[PBEsol] Ir₂BeSi (#123): average volume per atom = 11.8 Å^3/atom
[r2SCAN] Sc₂ON (#194): average volume per atom = 11.3 Å^3/atom